First-principles data

Task: estimate the ωB97M-V//ωB97X-D3(BJ) result for gaseous MnCp(CO)(PH3)⁻ (doublet, anion of: carbonyl(cyclopentadienyl)(phosphine)manganese) (remark: the quartet is spin-contaminated, so the true gap may differ much).
Answer: E$_{el}$(quartet) − E$_{el}$(doublet) 0.32 eV